First-principles data

When a sheet of MoO3-II (P21/m) (3 layers) is calculated with vdW-DF-C09, the electron affinity is 6.36 eV. Measurements on MoO3 (Pnma) find an electron affinity of 6.4 eV.
We ran PW91 on a (100) slab of Cr2PAs (Pmn2_1, No. 31) (9.3 Å film) (remark: doubtful) and found that its calculated band-gap energy is 0.00 eV.
We ran r²SCAN on a (010) slab of Nb2O5 (Pmmn, No. 59) (12.9 Å film) and found that its electron affinity is 4.31 eV. Experimentally, Nb2O5 (phase not stated) has an electron affinity of 4.33 eV.
When a 2D form of WMoS2Se2 (Cm, No. 8) (2 layers) is calculated with r2SCAN+D3(BJ), the harmonic mean of the directional hole effective masses is 1.206 m_e.
We ran r²SCAN on a (001) slab of ZrB12 (Fm-3m, No. 225) (3.7 Å film) and found that its calculated band-gap energy is 0.00 eV. As measured, bulk ZrB12 (Fm-3m) has a band gap of 0 eV (a metal, no gap).
We ran PBE+D3(BJ) on WMoSe2Te2 (Pm, No. 6) and found that its length of lattice vector a is 6.108 Å, its cell parameter along the b axis is 3.361 Å, its lattice parameter c is 13.33 Å and its conventional unit-cell parameter β is 96.00 °.
We ran r²SCAN on the (11-20) surface of AlBNSb (P3m1) (6.8 Å film) and found that its surface energy σ is 0.24 J m-2.
We ran r2SCAN+D4 on Cd2PCl (R3m, No. 160) and found that its calculated gap between the highest occupied and lowest unoccupied levels is 0.000 eV.
When a sheet of Sb4SSe5 is calculated with PBEsol, the calculated largest E_g near the Fermi energy is 0.420 eV and the calculated gap between the highest occupied and lowest unoccupied levels is 0.420 eV.
We ran PBEsol on ScIn2Cu3O6 (C2/m, No. 12) and found that its electron effective mass m* is 0.62 m_e.
When a (11-20) slab of B3P2Sb (P3m1, No. 156) (6.8 Å film) is calculated with PBE, the electron affinity is 4.79 eV.
We ran LDA+U on Mn substituting for Rh (Mn_{Rh}) in delafossite CuRhO2 (1 in 7) and found that its maximum local spin moment is 3.957 μ_B.